Task: estimate the GGA-PBEsol result for InBNSb (R3m).
Answer: density of states within about 0.2 eV of the Fermi level 0.139 states/eV per atom

Task: estimate the LDA (VWN) result for 1T-molybdenum ditelluride.
Answer: density of states within about 0.2 eV of the Fermi level 0.388 states/eV per atom and mean Fermi velocity 3.299 10⁵ m/s